Crystal & Symmetry & Case & Theory & Remark & ΔE_sub [eV] \\
\hline
CuZn & R-3m, No. 166 & Na_Zn defect, (111)-oriented, in-plane biaxial strain of +1.5%, 1 of 16 sites doped & DFT-PBEsol & - & 1.42 \\
LiLa2FeO6 & R-3 & Ag substituting for Li, 1 in 4 & BEEF-vdW & not the ground state & 4.34 \\